Compound & Symmetry & Case & Method & Remark & Result \\
\hline
a free-standing (001) film of 6 cation layers cut from polar orthorhombic (Pca21) Hf0.5Zr0.5O2 & - & polar axis c, Hf and Zr in alternate planes, 1×2 cell, with 2 × (OH⁻ added on the positive face and H⁺ added on the negative face), doped with 1 Ba for Hf and 1 O vacancy per 53 Å² cell, dopants in the outermost cation layer at the polarization's negative face & PBEsol on r2SCAN+rVV10 geometries & the same calculation in r2SCAN+rVV10 missed its lab check; includes a rearrangement of a face with the dopants in the middle & E_seg of Ba referenced to the middle of the film, negative = favorable -2.303 eV per Ba \\
uncovered, distorted (100) face of TaN in its cubic phase & - & surface Ta atom (bonded to 5 N, and to I of the adsorbate; 0.5 Å below the adsorbate-free surface's top heavy atom; one of 4 alike) beside intact adsorbed HfI4, coverage 0.65 per nm² & PBEsol ΔSCF on r2SCAN+rVV10 geometries & its lab check passed, but had no case like this; the thin slab distorts; the surface is metastable, as it has a lower form; the slab is probably too thin, so it may be 0.4 eV off; its calibration, in a metal, may not carry over & Ta 4f7/2 BE (vs. E_F, one-point calibration to experiment) 23.68 eV \\
Cu-for-Al substitution at the NiAl(110)‖w-AlN(000-1) (N-terminated) coincidence interface & - & most stable site, one solute atom per 0.93 nm², matched at 8:11 surface cells, rotated by 12.4°, AlN strained by 3.7% and -2.7% & r²SCAN & an idealized interface, with no sites tried inside the AlN & distance from the Cu solute to the nearest Ni atom 2.37 Å; distance from the Cu solute to the nearest Al atom 2.40 Å; Bader charge on the Cu solute atom -0.43 e; V_Voronoi of the Cu solute 13.4 Å^3 \\
ordered In0.25Al0.75As & P-43m & N interstitial defect, an ordered alloy & DD-RSH-CAM & a lower state may be missing; this method missed its lab check on levels & photoluminescence linewidth at 300 K for recombination of a conduction-band electron with the defect in charge state 0 0.40 eV \\
Si0.5Ge0.5(100) surface with OH on the Si atom and H on the Ge atom of every dimer, on alternating sides of the dimer row & - & etch step (*Ge)2(*GeH)Si(OH) + HCl(g) → (*Ge)2SiCl(OH) + *GeH2 (HCl breaking the Si-Ge dimer bond), at the Si that starts bonded to O at 1.66, Ge at 2.39, Ge at 2.39 and Ge at 2.46 Å, whose 2.46 Å bond breaks, 1.22 nm² cell & r2SCAN+rVV10 & one random arrangement of the alloy & zero-point energy term in the adsorption energy of the pre-reaction complex 0.07 eV; ΔZPE of reaction, from isolated reactants to product 0.07 eV \\
the reaction Ti(N(CH3)2)3(Cp)* → Ti(N(CH3)2)3* + (Cp)* on Si-terminated C54-TiSi2(111) precovered with 3.3 N(CH3)2 per nm² & - & 1.82 nm² cell & r2SCAN+rVV10//rev-vdW-DF2 & the same calculation in rev-vdW-DF2 missed its lab check on clean surfaces' barriers; it binds differently on the clean surface & change in apparent activation energy relative to the clean surface, both measured from the gas phase 1.77 eV \\
a single W adatom on two layers of pseudomorphic W on Ta(110) & - & - & r2SCAN+rVV10 & the added element's arrangement is assumed & nearest W neighbor distance at the minimum-energy binding site 2.46 Å; vertical distance above the outermost atom of the clean surface, at the minimum-energy site 1.73 Å; Bader charge at the most stable site -0.27 e; abs(m_s) of the adatom from Hirshfeld partitioning, lowest-energy adsorption site 0.00 μB \\
SiO2 on 4H-SiC(1-100) & - & O atom (bonded to 2 Si at 1.60 to 1.61 Å with an angle of 155°; 5.3 Å from the defect's centre; 6.1 Å into the amorphous SiO2 from the other interface) at an O vacancy (charge +1; spin moment 1 μB; 4.6 Å into the amorphous SiO2 from the interface) in a stack & PBEsol ΔSCF on HSE06 geometries & atoms' shifts narrowly missed their lab check; one small model of the interface; atoms move off their sites & O 1s initial-state shift with respect to the average binding energy in the interior of the amorphous SiO2 without the defect 0.07 eV; final-state contribution to the O 1s core-level shift relative to the mean line inside defect-free amorphous SiO2 0.09 eV \\
S on Si's site with added H near the interface of pseudomorphic Si0.75Ge0.25 on Si(001) & - & 3.4 Å into the Si from interface 1 & HSE & one site in one model; shallow levels aren't counted & lowest-energy charge state with the Fermi level at the Si0.75Ge0.25 valence band edge 1 e; q (E_F at Si0.75Ge0.25 CBM) 0.00 e \\
the reaction SiCl3OH* → SiCl3* + OH* on Si-terminated tetragonal WSi2(112) precovered with 12.9 O per nm² & - & 1.24 nm² cell & optB88-vdW//rev-vdW-DF2 & the same calculation in rev-vdW-DF2 missed its lab check on clean surfaces' barriers; the surface itself rearranges; may include a further rebuilding of the surface; only an estimate, as no saddle converged; it binds differently on the clean surface; the clean surface's value is doubtful & change in apparent activation energy relative to the clean surface, both measured from the gas phase 0.47 eV \\
reaction Al(C2H5)(acac)* → Al(acac)* + C2H5* on Al/Cu-terminated θ-CuAl2(101) & - & acac: acetylacetonate & RPBE//rev-vdW-DF2 & this method puts whole depositions too far uphill & reaction energy with each species adsorbed separately 0.56 eV \\
a-InZnO (In:Zn = 1:2) & - & Zn atom (bonded to 4 O; 3.01 Å from the defect) at an O vacancy (charge +2; the missing O was bonded to 1 In and 3 Zn; nearest metals Zn at 2.3 Å, In at 2.4 Å, Zn at 2.8 Å, Zn at 2.9 Å and Zn at 3.0 Å) & r²SCAN & not checked against measurements; a learned potential made the glass; without the cell's charged background, about 0.2 eV higher per unit of positive charge; with the core hole its sign may differ & initial-state Zn 1s binding energy relative to the average for zinc in the defect-free film 0.80 eV; ΔE_B(Zn 1s, initial state) with respect to the same site in the defect-free cell 0.57 eV \\
F-terminated Si(100)-(2×1) (one F per dimer atom) & - & C atom (in C4F5; bonded to 2 F and C; C-F 1.30 to 1.31 Å, C-C 1.34 Å) of reacted hexafluorobutadiene (split into C4F5 (on Si) and F (on Si)), coverage 0.85 per nm² & r2SCAN+rVV10 & other products may be lower & height above the topmost non-hydrogen atom of the adsorbate-free surface 1.1 Å \\
alpha-cristobalite SiO2 (101) surface, single silanol coverage 4.9 /nm² & - & reaction O-Co(C5H5)* + H2S → O-Co(SH)* + CpH (co-reactant's ligand exchange; following O-H* + CoCp2 → O-Co(C5H5)* + CpH; the grafted Co is bonded to one O and one OH of the surface), 1.63 nm² cell & rev-vdW-DF2//r2SCAN+rVV10 & not checked against measurements; the reference surface isn't in its lowest form & desorption energy of the gaseous product 1.51 eV \\
wz-CdSe (P6_3mc) with 2.78% Al substitution on the Cd sublattice, 4.9×10²⁰ cm⁻³ & - & periodic array of neutral dopants, at the undoped r2SCAN+rVV10 lattice, no spin-orbit coupling & HSE06 on r2SCAN geometries & not checked against measurements & Fermi level position above the CBM (pristine host, same electron density, compensating jellium) 1.124 eV \\
(CH3)2NNH2* → N(CH3)2* + NH2* over Ir(111) precovered with acetylacetonate at 3.1 nm⁻² & - & 1.61 nm² cell, acac: acetylacetonate & rev-vdW-DF2 & this method missed its lab check on clean surfaces' barriers; the layer has a lower arrangement that the search missed; the layer rearranges into a higher form than its reference, and a lower one may exist; the search may have missed a lower arrangement of the layer; any barrier to entering the layer is left out & transition-state energy referenced to the vapour-phase reactant -0.20 eV \\
sublimation 1/2 Ga2(C5H10N)2(Me)4(s) → GaC7H16N(g) (C5H10N has SMILES [NH-]C1CCCC1) & - & molecular crystal, space group P21, hypothetical packing copied from the Al analogue & r2SCAN+rVV10//rev-vdW-DF2 & the same calculation in rev-vdW-DF2 missed its lab check on differences between like compounds & vibrationless sublimation energy Δ_subE at 0 K 166.8 kJ mol⁻¹; enthalpy change on sublimation at 298 K 160.5 kJ mol⁻¹ \\
Si3H8(ads) → SiH3SiH2(ads) + SiH3(ads) on iPr-dad-precovered Co/Si-terminated CoSi(100) (0.6 iPr-dad per nm²) & - & 1.56 nm² cell, iPr-dad: 1,4-diisopropyl-1,4-diazabutadiene & harmonic transition-state theory on optB88-vdW//rev-vdW-DF2 & the same calculation in rev-vdW-DF2 missed its lab check on clean surfaces' barriers; an adsorbate has partly split; an adsorbed state may be short-lived; it may split as it lands & log10 of the forward rate constant in s⁻¹ at 200 °C 8.8; log10 of the forward rate constant in s⁻¹ at 300 °C 9.5; log10 of the forward rate constant in s⁻¹ at 400 °C 10.0 \\
AlGaS2Se monolayer of the α-In2Se3 structure type, stacked S-Al-Se-Ga-S upward from the bottom & - & the polar form is the one with its fourfold metal below, in a form with the polarity reversed, on its own relaxed lattice & r2SCAN+rVV10 & not checked against measurements & total energy minus that of the polar structure -346.59 meV per 5-atom cell \\
the reaction SiH3CH3* → CH3* + SiH3* on Si-terminated tetragonal MoSi2(112) precovered with 8.1 Cl per nm² & - & 1.24 nm² cell & RPBE//rev-vdW-DF2 & the surface itself rearranges; the layer has a lower arrangement that the search missed; the layer rearranges into a higher form than its reference, and a lower one may exist; may include a further rebuilding of the surface; the reactant is unbound in this method, so this means little & E_a from the adsorbed reactant 3.43 eV \\
post-reactive complex for In(C2H5)(CH3)2 + Zn(C2H5)2 → In(C2H5)2(CH3) + Zn(C2H5)(CH3) (ligand exchange, gas phase) & - & singlet & ωB97M-V//ωB97X-D3(BJ) & not checked against measurements & enthalpy at 298 K with respect to the infinitely separated reactants -35.3 kJ mol⁻¹ \\
XeF2 on bare La2O3(0001) in its hexagonal polymorph & - & coverage 0.83 per nm², intact & r2SCAN+rVV10 & at best metastable, as a reacted form is lower in r2SCAN+rVV10 & adsorption-induced deformation energy of the surface 0.03 eV; E_def(adsorbate) 0.02 eV; ΔE_int of the deformed adsorbate and slab -0.62 eV; nonlocal dispersion contribution to the adsorption energy -0.21 eV; change in vibrational zero-point energy (ZPE) due to adsorption 0.01 eV; highest-frequency harmonic mode of the adsorbate 532 cm-1 \\
clean Ag(111) single-crystal surface & - & ordered monolayer of the phosphonic acid C6H2F5O3P (R-PO(OH)2 → RPO3H* + ½ H2, R = pentafluorophenyl), 2.78 molecules per nm², 1 per cell & rev-vdW-DF2 & this kind of calculation missed its lab check; such tilts were far too large & θ_tilt of the chains (vs surface normal) 36 ° \\
wurtzite ZnO & P63mc & K atom occupying a Zn lattice site, charge -1, no free-carrier scattering, 1e20 defects/cm³, averaged over directions & r2SCAN + T-matrix and Boltzmann transport & this method missed its lab check on dopants that give free carriers; the defect's scattering is probably a little low & LTC at 300 K with the defect modelled solely by changes in interatomic force constants 28.6 W/m-K \\